{"compound": "R-3m CdCl2(0001) on I-42d ZnCN2(110)", "method": "r2SCAN+rVV10", "separation work [J m⁻²]": 0.226, "shortest nearest-neighbor distance across the interface [angstrom]": 3.07, "interfacial dipole energy [eV]": -0.249}
{"compound": "CoPt(100) on top of t-ZrO2(100)", "method": "r2SCAN+rVV10", "remark": "this method failed a lab check: work of separation", "separation work [J m⁻²]": 2.18}
{"compound": "Fe(110) on top of orthorhombic CaSnO3(001), fit 2", "method": "r2SCAN+rVV10", "remark": "this method failed a lab check: work of separation", "separation work [J m⁻²]": 2.61}
{"compound": "ScS(100) on top of Ti2GaC(0001)", "method": "r2SCAN+rVV10", "separation work [J m⁻²]": 2.59, "shortest nearest-neighbor distance across the interface [angstrom]": 2.54, "ΔΦ (ScS relative to Ti2GaC) [eV]": -2.05}
{"compound": "KMgF3(100) on top of RbYS2(11-20)", "method": "r2SCAN+rVV10", "separation work [J m⁻²]": 0.569, "shortest nearest-neighbor distance across the interface [angstrom]": 2.32, "interfacial dipole energy [eV]": -0.155}
{"compound": "Fm-3m LaSb(100) on Fm-3m Yb(111)", "method": "r2SCAN+rVV10", "separation work [J m⁻²]": 1.40, "shortest nearest-neighbor distance across the interface [angstrom]": 3.19}
{"compound": "tetragonal MoO2(100) on top of t-ZrO2(001), fit 2", "method": "r2SCAN+rVV10", "remark": "this method failed a lab check: work of separation", "separation work [J m⁻²]": 1.74}
{"compound": "F-43m CdTe(110) on R-3m CdCl2(0001)", "method": "r2SCAN+rVV10", "separation work [J m⁻²]": 0.143, "shortest nearest-neighbor distance across the interface [angstrom]": 3.71, "interfacial dipole energy [eV]": 0.0535}
{"compound": "tetragonal GeO2(101) on top of AlInN2(010) [wurtzite (10-10)], fit 3", "method": "r2SCAN+rVV10", "separation work [J m⁻²]": 1.19, "shortest nearest-neighbor distance across the interface [angstrom]": 1.98, "interfacial dipole energy [eV]": 1.25}
{"compound": "VN(100) on top of Mo2N(100), fit 2", "method": "r2SCAN+rVV10", "separation work [J m⁻²]": 3.61, "shortest nearest-neighbor distance across the interface [angstrom]": 2.10, "ΔΦ (VN relative to Mo2N) [eV]": -0.304}
{"compound": "DyCl3(001) on top of zinc-blende BN(110)", "method": "r2SCAN+rVV10", "separation work [J m⁻²]": 0.267, "shortest nearest-neighbor distance across the interface [angstrom]": 2.93, "interfacial dipole energy [eV]": -0.152}
{"compound": "RbHoSe2(0001) on top of WSe2(0001)", "method": "r2SCAN+rVV10", "separation work [J m⁻²]": 0.212, "shortest nearest-neighbor distance across the interface [angstrom]": 3.46, "interfacial dipole energy [eV]": -1.78}